First-principles data

crystal & space group & system & method & remark & result \\
\hline
Pb$_2$TaRuO$_6$(11$\bar{2}$0) & R$\bar{3}$, rhombohedral & film 11.3 angstroms in thickness & r²SCAN+rVV10 & - & ionization energy 4.68 eV \\
Sc$_2$FePt(110) & P4/mmm, tetragonal & film 6.7 angstroms in thickness & r²SCAN+rVV10 & - & surface energy 1.72 J/m2 \\
CaAg$_4$ZnGa$_2$(10$\bar{1}$0) & R$\bar{3}$m, rhombohedral & film 3.9 angstroms in thickness & GGA-PBEsol & doubtful & work function 3.48 eV \\
CrClBr$_2$ & C2/m, monoclinic & - & LDA & - & hole mass (harmonic mean over directions) 3.174 m_e; largest spin moment on one atom 3.016 μB \\